Calculated properties

crystal; symmetry; system; theory; remark; result
(100) silicon with a 2×1 dimer reconstruction and every dimer atom singly H-terminated; -; "etch step (*Si)2(*SiH)SiH + HCl(g) → (*Si)2SiHCl + *SiH2 (HCl breaking the Si-Si dimer bond; doped with P; P in place of a subsurface Si, two bonds from the site), 1.18 nm² cell"; r2SCAN+rVV10; -; "Si-Cl distance at the transition state (a bond that the reaction forms) 3.09 Å; Si-H distance at the transition state (a bond that the reaction forms) 1.71 Å; Cl-H distance at the transition state (a bond that the reaction breaks) 1.63 Å; Si-Si distance at the transition state (a bond that the reaction breaks) 3.16 Å; lower bound on the transition state's imaginary frequency 576 cm-1"
CH4* → CH3* + H* over Ru(0001) with a CH3 precoverage of 6.9 per nm²; -; 1.02 nm² cell; harmonic transition-state theory on RPBE//rev-vdW-DF2; -; "log10 of the backward rate constant in s⁻¹ (300 °C, per site at unit coverages) 9.1; log10 of the reaction probability per collision from the gas (300 °C, if the layer doesn't block it) -13.5"
monoclinic (P21/c) Hf0.5Zr0.5O2 with La on 6.25% of the cation sites, Ce on 3.12% of the cation sites and compensating vacancies on 1.56% of the O sites; -; stress-free, one quasi-random Zr15Hf14La2CeO63 cell; r2SCAN+rVV10; not checked against measurements; "Hill bulk modulus 160 GPa; Hill shear modulus 90 GPa"
the gas-phase abstraction Ru(dmpd)2 + H → Ru(CH3C(CH2)CHC(CH2)CH2)(dmpd) + H2; -; dmpd: 2,4-dimethylpentadienyl; transition-state theory with Eckart tunneling on ωB97M-V//ωB97X-D3(BJ); not checked against measurements; "log10 of the reaction probability per collision (100 °C, high-pressure limit) -6.7; log10 of the reaction probability per collision (200 °C, high-pressure limit) -5.8; log10 of the reaction probability per collision (300 °C, high-pressure limit) -5.2; log10 of the reaction probability per collision (400 °C, high-pressure limit) -4.7"
α-cristobalite SiO2(101) surface with 4.9 single silanol groups per nm²; -; "band of the O-H stretch of OH bonded to Hf (the higher in wavenumber of 2 such; one mode per cell) at the reacting site after the step Hf-O-H* + SiCl4 → Hf-O-SiCl3* + HCl (earlier: HfCl4 binds at O-H and loses Cl as HCl, then H2O replaces the grafted group's Cl with OH, releasing HCl (three times)), 1.6 nm² cell"; PBEsol; the product may have lower forms; mean length of the stretching bonds 0.969 Å
HfO2; Pca21; interstitial Au; r2SCAN with HSE06 band edges; "a lower state may be missing; spin-orbit coupling matters here, and is left out; less sure for a partly filled d or f shell; the carriers may be the host's own; an unsure finite-size correction; a charge may not be stable; the host's gap may be too narrow"; "transition level above valence band (+4/+3) 0.39 eV; transition level below conduction band (+4/+3) 5.70 eV"
alpha-Al2O3; R-3c; interstitial F, charge -1; r2SCAN + T-matrix; "not checked against measurements; the defect's scattering is probably a little low; a weak resonance can come from the cell's size"; resonant phonon-scattering frequency 5.4 THz
rock salt-type ZnO:Na,Al (16.7% Na, 16.7% Al, relative to all cations); -; stress-free, one quasi-random Zn32Na8Al8O48 cell; r2SCAN+rVV10; this method missed its lab check; energy relative to the wurtzite phase 9.7 meV per formula unit